DFT results

When the niobium molybdenum sulfide Nb$_{3}$MoS$_{8}$ in P$\bar{6}$m2 is calculated with vdW-DF-cx, the net magnetic moment μ is 0.00 μ_B/atom.

Experimentally, MnSb (P63/mmc) has a saturation moment per atom of 1.76 μB (extrapolated to 0 K). We ran r2SCAN meta-GGA on NiAs-type MnSb and found that its net magnetic moment μ is 1.76 μ_B/atom.